When a hydroxyl's O at interstitial H (charge +1) in amorphous InGaZnO₄ cooled from the melt at 270 K/ps is calculated with r2SCAN with half a core hole (remark: such values missed their lab check; a learned potential made the glass; some sites include a lasting rearrangement of the glass), the O K-edge onset shift relative to the same atom without the defect, averaged over the 3 sites bonded to 2 In and 1 Zn is 2.17 eV, the O K-edge onset shift relative to the same atom without the defect, averaged over the 3 sites bonded to 1 In and 1 Ga is 2.20 eV, the shift of the onset of the O K-edge absorption (relative to the same atom without the defect, mean over the 3 sites where it's bonded to 1 In, 1 Ga and 1 Zn) is 1.88 eV, the shift of the intensity-weighted mean energy of the oxygen K-edge absorption from the same atom's defect-free value, averaged across 16 sites is 1.46 eV, the shift in the center of gravity of the O K-edge absorption spectrum relative to the same atom in the defect-free structure, lowest value among 16 sites is 0.82 eV and the highest value over 16 sites of the oxygen K-edge X-ray absorption centroid shift, referenced to the same atom without the defect is 2.02 eV.
We ran rev-vdW-DF2 on *CHNH₂ → *CHNH + *H over Cu(111) (remark: this method missed its lab check) and found that its forward barrier E_a,fwd, referenced to the adsorbed reactant is 1.12 eV.
We ran r2SCAN+rVV10 on an N atom (in H6NSi3; bonded to 3 Si, and to Mo of the surface) of reacted trisilylamine (split into H7NSi3 (on Mo) and 2 × H (on Mo)) on clean Mo(110) (coverage 0.89 × 10¹⁴ cm⁻²) (remark: other products may be lower) and found that its smallest bonded N–Si distance is 1.79 Å, its largest bonded N–Si distance is 1.81 Å, its distance from adsorbate N to the bonded surface Mo atom is 2.29 Å and its z − z(top heavy atom of the adsorbate-free surface) is 2.3 Å.
When an O vacancy with added F near the interface of Si4O5N2 on Si(001) (0.3 Å into the amorphous Si4O5N2 from interface 1) is calculated with HISS (remark: one site in one model; its depth differs with its charge; the same calculation in HSE06 missed its lab check), the E(+1/0) − E_V, with E_V of Si is 0.65 eV.
When randomly placed Ta vacancies in TaN (P-6m2) (2.9 per 100 lattice sites, or 6% of the Ta sites) is calculated with DFT-PBEsol, the density of states at the Fermi level is 0.17 states/(eV atom).
We ran a collision-limit estimate on ωB97M(2)//PBE0-D3(BJ) on the gas-phase reaction MoHF5 → MoF5 + H (remark: not checked against measurements) and found that its upper limit of log10 k∞ (k∞ in s⁻¹) at 200 °C is 4.2, its upper limit of log10 k∞ (k∞ in s⁻¹) at 300 °C is 6.4 and its upper limit of log10 k∞ (k∞ in s⁻¹) at 400 °C is 8.0.
When the etch step *GaF2 + *N + HF(g) + HF(g) → *GaF2-F + *N-H + HF(g) (HF splitting its H-F bond over GaF2 and N, with a second HF as the proton's relay) on GaN(0001), with three F for every four top Ga atoms (cell area 1.05 nm²) is calculated with r2SCAN+rVV10 (remark: not checked against measurements; a barrierless path may exist; a higher saddle may lie on the way; other bonds change too; the polar slab has an unscreened field; the product isn't quite the equation's; the saddle covers only a later part of the step; the saddle covers only part of the step), the activation energy of the reverse reaction, measured from the adsorbed products is 0.75 eV.
When the reaction Si-H* + SiMe3(NHSiMe3) → Si-SiMe3* + SiMe3(NH2) (ligand exchange on a hydrogen-ended surface) on Si(100)-(2×1) with a monolayer of hydrogen (one H on every dimerized Si) (simulation cell of area 1.18 nm²) is calculated with HSE06-D3(BJ)//r2SCAN+rVV10 (remark: its k-points omit Γ, so the gap may be too wide), the theoretical thin-slab band gap including surface states before the reaction is 2.12 eV, the energy of the slab's highest occupied state with respect to vacuum prior to reaction is -5.50 eV, the slab LUMO energy relative to vacuum before the reaction step is -3.38 eV, the theoretical energy gap of the thin slab including surface states at the reaction's saddle point is 2.09 eV, the theoretical thin-slab E_g including surface states after reaction and desorption of any gaseous byproduct is 2.12 eV and the E_HOMO − E_vac of the slab after the reaction step with any gaseous product removed is -5.22 eV.
We ran ωB97X-D3(BJ) on gaseous IF2⁻ (singlet, anion of: iodine difluoride) and found that its Hirshfeld partial charge on iodine is -0.13 e and its charge on each fluorine atom by Hirshfeld partitioning is -0.44 e.
We ran DFT-r2SCAN on interstitial H in amorphous In-Ga-Zn-O with an In:Ga:Zn atomic ratio of 4:2:3 (sample #1, 168 atoms) (remark: a learned potential made the glass; not checked against measurements; the RPA puts such levels lower in energy; the trap may ionise in a larger cell) and found that its E_C − ε(+1/-1) with each charge state at its lowest-energy site is -1.16 eV.
We ran HSE06 band edges on the r2SCAN+rVV10 line-up on a shorted capacitor of tetragonal (P4mm) PbTiO3 (001) between SrO-ended SrRuO3(001) electrodes (17 cation planes thick, ending in TiO2, cubic perovskite SrRuO3 strained to fit the film, abrupt single-domain model, with Hf in place of all the outermost cations at its top interface, polarized away from the top interface) (remark: this method missed its lab check; sensitive to spin; carriers spilled into the film in r2SCAN+rVV10, so barriers and fields reflect a pinned band edge, not the interface) and found that its E_C − E_F at the interface that the polarisation points away from is 1.51 eV, its Schottky barrier for electrons Φ_Bn (P toward the contact) is 0.09 eV, its E_F − E_V at the interface that the polarisation points away from is 1.36 eV and its E_F − E_V at the interface that the polarisation points towards is 2.77 eV.
We ran optB88-vdW//r2SCAN+rVV10 on the reaction [C6H4N3]* + Ru(EtCp)2 → EtCp* + [C6H4N3]Ru(EtCp) (Ru(EtCp)2 = bis(ethylcyclopentadienyl)ruthenium) at a full inhibitor layer of benzotriazole (bound by benzotriazole + OH* → C6H4N3* + H2O; 2.1 per nm²) on amorphous SiO₂ surface bearing 4.1 OH groups per nm² (supercell area of 1.45 nm²) (remark: not checked against measurements; a higher saddle may lie on the way; from a constrained structure, not a true saddle; one patch of a glass that a learned potential made; the slab has a lower form) and found that its energy of the transition state with respect to the separated reactants is 2.99 eV and its E_a from the adsorbed state is 4.33 eV.
We ran vdW-DF2 on CF₂ on O-precovered W(110) (half monolayer, threefold hollows, 2×1 periodicity) (coverage 0.88 per nm², reacted: split into CF (on W) and F (on W), 1 C-F bond opened) (remark: not checked against measurements; other products may be lower) and found that its energy of reactive adsorption from the gas phase, negative for exothermic adsorption is -3.24 eV.
We ran ωB97X-D3(BJ) on gaseous allyl (name: allyl radical) and found that its net Hirshfeld charge on each CH₂ fragment is 0.01 e, its Hirshfeld charge of the CH group is -0.03 e, its Hirshfeld spin per CH₂ unit is 0.52 and its Hirshfeld spin on the CH unit is -0.05.
When the reaction N-H* + MoO2Br2 → N-MoO2Br* + HBr at a full inhibitor layer of acetylacetone (enol) (bound by Hacac + NH2* → C5H7O2* + NH3; 3.4 per nm²), less one molecule per cell, on amorphous Si3N4 with 4.3 NH2 and 4.3 NH per nm² (1.16 nm² cell) is calculated with rev-vdW-DF2//r2SCAN+rVV10 (remark: not checked against measurements; from a constrained structure, not a true saddle; its edge-sharing tetrahedra may be unusually reactive; one patch of a glass that a learned potential made; the products lie above the transition state; the slab has a lower form), the energy of the transition state with respect to the separated reactants is 0.39 eV and the shift of the transition-state energy by the inhibitor, inhibited less uninhibited surface, each at its best site is 1.14 eV.
We ran r2SCAN+rVV10//rev-vdW-DF2 on NO on the Al/Sc-terminated (111) surface of Al₃Sc (remark: the same calculation in rev-vdW-DF2 missed its lab check on binding energies) and found that its Gibbs adsorption energy within the harmonic approximation at 200 °C and 10 Pa is -1.96 eV, its Gibbs adsorption energy within the harmonic approximation at 300 °C and 10 Pa is -1.70 eV and its Gibbs adsorption energy within the harmonic approximation at 400 °C and 10 Pa is -1.45 eV.